Computed values

Compound & Space group & Functional & Result \\
\hline
ZrMo2O8 (zirconium(IV) molybdate) & C2/m & r2SCAN+rVV10 & rms displacement u_rms of O along [100] at T = 298 K 0.131 Å; root-mean-square displacement of oxygen atoms along b at 298 K 0.118 Å; root-mean-square displacement of oxygen along the c axis at 298 K 0.140 Å \\
Cu3NbTe2Se2 & Cmm2 & r2SCAN+rVV10 & rms displacement u_rms of Te along [100] at T = 298 K 0.091 Å; root-mean-square displacement of tellurium atoms along b at 298 K 0.107 Å; root-mean-square displacement of tellurium along the c axis at 298 K 0.102 Å; rms displacement u_rms of Se along [100] at T = 298 K 0.105 Å; root-mean-square displacement of selenium atoms along b at 298 K 0.096 Å; root-mean-square displacement of selenium along the c axis at 298 K 0.100 Å \\
calcium magnesium disilicate diopside & - & r2SCAN & rms displacement u_rms of Si along [100] at T = 298 K 0.059 Å; root-mean-square displacement of silicon atoms along b at 298 K 0.064 Å; root-mean-square displacement of silicon along the c axis at 298 K 0.059 Å; rms displacement u_rms of O along [100] at T = 298 K 0.077 Å; root-mean-square displacement of oxygen atoms along b at 298 K 0.080 Å; root-mean-square displacement of oxygen along the c axis at 298 K 0.076 Å \\
GdNbO4 (gadolinium orthoniobate) & P2/c & r2SCAN & rms displacement u_rms of Gd along [100] at T = 298 K 0.063 Å; root-mean-square displacement of gadolinium atoms along b at 298 K 0.064 Å; root-mean-square displacement of gadolinium along the c axis at 298 K 0.063 Å; rms displacement u_rms of Nb along [100] at T = 298 K 0.059 Å; root-mean-square displacement of niobium atoms along b at 298 K 0.063 Å; root-mean-square displacement of niobium along the c axis at 298 K 0.056 Å \\
CaB6O10 (calcium hexaborate) & P2_1/c & r2SCAN & rms displacement u_rms of O along [100] at T = 298 K 0.103 Å; root-mean-square displacement of oxygen atoms along b at 298 K 0.099 Å; root-mean-square displacement of oxygen along the c axis at 298 K 0.092 Å \\
MnAlCrO4 & Imma & r2SCAN+U & rms displacement u_rms of Mn along [100] at T = 298 K 0.069 Å; root-mean-square displacement of manganese atoms along b at 298 K 0.069 Å; root-mean-square displacement of manganese along the c axis at 298 K 0.069 Å; rms displacement u_rms of Al along [100] at T = 298 K 0.058 Å; root-mean-square displacement of aluminum atoms along b at 298 K 0.064 Å; root-mean-square displacement of aluminum along the c axis at 298 K 0.061 Å \\
Ca3Al2Si2 & Immm & r2SCAN & rms displacement u_rms of Ca along [100] at T = 298 K 0.101 Å; root-mean-square displacement of calcium atoms along b at 298 K 0.101 Å; root-mean-square displacement of calcium along the c axis at 298 K 0.104 Å; rms displacement u_rms of Al along [100] at T = 298 K 0.086 Å; root-mean-square displacement of aluminum atoms along b at 298 K 0.118 Å; root-mean-square displacement of aluminum along the c axis at 298 K 0.082 Å \\
Sr2Fe3O3Se2 & Pbam & r2SCAN & rms displacement u_rms of Sr along [100] at T = 298 K 0.096 Å; root-mean-square displacement of strontium atoms along b at 298 K 0.099 Å; root-mean-square displacement of strontium along the c axis at 298 K 0.082 Å; rms displacement u_rms of Fe along [100] at T = 298 K 0.091 Å; root-mean-square displacement of iron atoms along b at 298 K 0.110 Å; root-mean-square displacement of iron along the c axis at 298 K 0.084 Å \\
Ca2GeO4 (dicalcium germanate) & Fddd & r2SCAN & rms displacement u_rms of O along [100] at T = 298 K 0.093 Å; root-mean-square displacement of oxygen atoms along b at 298 K 0.091 Å; root-mean-square displacement of oxygen along the c axis at 298 K 0.092 Å \\
MgB2O4 (magnesium metaborate) & C2/c & r2SCAN & rms displacement u_rms of O along [100] at T = 298 K 0.064 Å; root-mean-square displacement of oxygen atoms along b at 298 K 0.064 Å; root-mean-square displacement of oxygen along the c axis at 298 K 0.059 Å \\
Cu2MnInS4 & I-42m & r2SCAN & root-mean-square displacement of copper along the c axis at 298 K 0.126 Å; rms thermal displacement of Cu atoms normal to the c axis at 298 K 0.119 Å; root-mean-square displacement of manganese along the c axis at 298 K 0.108 Å; rms thermal displacement of Mn atoms normal to the c axis at 298 K 0.108 Å; root-mean-square displacement of indium along the c axis at 298 K 0.109 Å; rms thermal displacement of In atoms normal to the c axis at 298 K 0.108 Å \\
Sr4CrMoO8 & C2/m & r2SCAN+U & rms displacement u_rms of Sr along [100] at T = 298 K 0.083 Å; root-mean-square displacement of strontium atoms along b at 298 K 0.067 Å; root-mean-square displacement of strontium along the c axis at 298 K 0.083 Å; rms displacement u_rms of Cr along [100] at T = 298 K 0.052 Å; root-mean-square displacement of chromium atoms along b at 298 K 0.063 Å; root-mean-square displacement of chromium along the c axis at 298 K 0.052 Å \\